Calculated properties

Within HSE06 on r2SCAN geometries, an In atom (bonded to 6 O; 2.67 Å from the defect) at an O vacancy holding two H (charge 0; as two H on metals; the missing O was bonded to 2 In, 1 Ga and 1 Zn; nearest metals Ga at 1.8 Å, In at 2.2 Å, In at 2.3 Å, Zn at 2.3 Å and In at 3.6 Å) in a-InGaZnO4 (cooling rate 270 K/ps) (remark: such values missed their lab check, which had only other elements; a learned potential made the glass) is found to have a quadrupole coupling C_Q of ¹¹⁵In of -398 MHz.